First-principles data

Compound	Space group	System	Theory	Bulk modulus [GPa]	lab value
orthorhombic yttria	Pbcn	-	MACE-MPA-0 (machine-learned potential)	143	Y2O3 (Ia-3): bulk modulus = 145 GPa
tetragonal CoHgPb₄	I422	-	SevenNet-0 (machine-learned potential)	49	-
bcc Fe	Im-3m	-	DFT (PBEsol)	226	bulk modulus = 168 GPa (bcc)
V	Im-3m	-	RPBE	171	bulk modulus = 161.9 GPa (isothermal)
HfZrN2	P-6m2	-	PET-OMat-S (machine-learned potential)	237	-
cubic TaZn₂	Fd3̄m	cell parameters taken from HfZn₂	PET-OMat-S (machine-learned potential)	103	-
monoclinic AlAgCu₂	P2/m	-	PET-OMat-S (machine-learned potential)	116	-
trigonal ScInAlN₃	P3m1	-	DFT (PBE)	197	-
tetragonal Ba₃Sc₂O₆	I4/mmm	-	MACE-MPA-0 (machine-learned potential)	94	-
tetragonal Ba₂ScTaO₆	P4/mmm	-	PET-OMat-S (machine-learned potential)	142	-
monoclinic ordered Sc₀.₈Ga₀.₂N	C2/m	-	DFT (PBE)	197	-
cubic CdSc₂O₄	Fd3̄m	-	MACE-MPA-0+D3(BJ) (machine-learned potential)	144	-
orthorhombic ZrNbGe₄	F222	-	PET-MAD-S 1.6 (machine-learned potential)	120	-
tetragonal Ti₂WMoAl₁₂	P4/mmm	-	PET-OMat-S (machine-learned potential)	119	-
orthorhombic SnSi₂	Imma	-	PET-MAD-S 1.6 (machine-learned potential)	68	-
rhombohedral La₂MnCoO₆	-	-	PET-OMat-S (machine-learned potential)	152	-
C	Fd-3m	-	DFT-LDA	469	bulk modulus = 442 GPa (diamond)
In2Al2SbAs3	Pm	-	DFT-LDA	62	-
orthorhombic InGa₂AlSb₄	Pmm2	-	PET-OMAD-S (machine-learned potential)	47	-
monoclinic HgZn₇S₆Se₂	Cm	-	Stillinger-Weber (force field)	83	-
monoclinic AgCu₂Al₆	P2/m	-	PET-OMAD-S (machine-learned potential)	87	-
trigonal HfMoN	P3m1	-	SevenNet-l3i5 (machine-learned potential)	280	-
titanium mononitride	-	-	DFT (PBE)	280	bulk modulus = 318 GPa (rock-salt)
trigonal Ti₂AlN₃	P3̄m1	-	PET-OMat-S (machine-learned potential)	260	-